Computed values

With r2SCAN+rVV10, we obtain for a vacuum-separated ZrO2 (-111) slab containing 6 cation layers and constructed from the monoclinic structure (space group P21/c) (bare, doped with 1 Ge for Zr per 44 Å² cell, dopants in the second cation layer) (remark: not checked against measurements) a solution energy (taking up rutile GeO2 and giving off monoclinic ZrO2) of 1.111 eV per Ge and a change on doping in the vacuum-level step (face near the dopants minus far face) of -0.08 eV.